Task: estimate the r2SCAN ΔSCF result for an O atom (neighbours Zn at 1.89 Å (which has 4 O), Zn at 1.90 Å (4 O), Zn at 1.99 Å (4 O), Zn at 2.10 Å (5 O)) in amorphous InGaZnO4 (cooled at 270 K/ps) (defect-free, quenched sample 6) (remark: not checked against measurements; a learned potential made the glass).
Answer: core-level O 1s binding-energy shift (relative to its element's mean in the defect-free film) -0.15 eV